- CdSnO₂ in P4/nmm, 0.5 GPa: DFT (LDA) mean electron effective mass 0.60 m_e
- calcite-type zinc carbonate, under biaxial strain of +3% in the (101̄0) plane: mBJ mean electron effective mass 0.82 m_e
- HfSi₂O₆ in C222, under biaxial strain of -1.6% in the (100) plane: DFT-PBE mean electron effective mass 0.56 m_e
- Mg4CBr4 in I4/mmm, at 1.5 GPa: GLLB-SC mean electron effective mass 0.21 m_e
- ordered Sc₀.₅Al₀.₅N in P3m1: DFT (r2SCAN) (remark: doubtful) mean electron effective mass 0.81 m_e
- Ge₃Hf₃N₈ in Pm: DFT (LDA) mean electron effective mass 0.33 m_e
- ordered Mg₀.₇₅Zn₀.₂₅O in P3m1, under biaxial strain of +3% in the (112̄0) plane: DFT-PBEsol mean electron effective mass 0.29 m_e
- Mo₄S₆SeTe in Pm: GFN1-xTB (tight binding) (remark: doubtful: it relaxed to a cell whose proportions differ from the given one's by over 8%) mean electron effective mass 0.85 m_e
- Ga6Te3Se2S, sheet: PBE+D3(BJ) mean electron effective mass 0.30 m_e
- KNaH₂S₂ in Pm: DFT (LDA) mean electron effective mass 0.36 m_e
- Ge₂Sc₂SeTe₄ in Cm: r2SCAN+rVV10 (remark: doubtful) mean electron effective mass 0.72 m_e
- In₅AlP₆ in Pm, under biaxial strain of +2% in the (001) plane: mBJ mean electron effective mass 0.12 m_e
- cristobalite-type BPO4 in I-4, -0.5% uniaxial strain along [100]: DFT-PBE mean electron effective mass 0.58 m_e
- InBN₂ in P3m1: DFT-PBEsol mean electron effective mass 0.18 m_e
- CaAl₂ZrO₆ in R32: DFT (r2SCAN) mean electron effective mass 1.40 m_e
- ordered Ga₀.₈Al₀.₂P in R3m, [112̄0], [11̄00] shear strain component = +2.25%: DFT (r2SCAN) mean electron effective mass 0.36 m_e
- YSc₃InN₅ in R3m: DFT (r2SCAN) mean electron effective mass 0.39 m_e
- BaSrZr₂O₆ in I4̄2m: PBE+U mean electron effective mass 0.70 m_e
- La3AlO6 in Pm: DFT (r2SCAN) (remark: doubtful) mean electron effective mass 0.99 m_e
- CaSrZr₂O₆ in P4/mmm: DFT-PBEsol mean electron effective mass 0.49 m_e
- Li₂Nb₄O₁₁ in C2/m, 12 GPa: r2SCAN+D3(BJ) (remark: doubtful) mean electron effective mass 1.11 m_e
- Sc2InAlN4 in Cm, at 10 GPa: DFT-PBE mean electron effective mass 0.53 m_e
- Zn₅SSe₃Te in Imm2, under biaxial strain of +3% in the (001) plane: DFT (LDA) mean electron effective mass 0.09 m_e
- titanium orthosilicate in P2, under biaxial strain of -1% in the (001) plane: DFT (r2SCAN) (remark: doubtful) mean electron effective mass 5.78 m_e
- KLiBi₂O₆ in R3: DFT-PBEsol mean electron effective mass 0.97 m_e
- bridgmanite (magnesium metasilicate), +1.5% [100] uniaxial strain: DFT (LDA) mean electron effective mass 0.44 m_e
- Cs₂SiCl₂F₄ in I4/mmm, under biaxial strain of -0.5% in the (110) plane: vdW-DF-C09 mean electron effective mass 0.57 m_e
- cesium lead iodide in Pm3̄m: r2SCAN+D3(BJ) mean electron effective mass 0.17 m_e
- ScZnGaO₄ in R3m, lattice fixed to that of ScZnInO₄: DFT (LDA) mean electron effective mass 0.23 m_e
- LiAgCl2 in R-3m, -3% uniaxial strain along [0001], other dimensions held: PBE+D3(BJ) mean electron effective mass 0.38 m_e
- Si₂GeN₄ in P2₁/m: DFT-PBEsol (remark: doubtful) mean electron effective mass 0.43 m_e
- Hf₂GeSiO₈ in Cmmm: DFT-PBE mean electron effective mass 0.39 m_e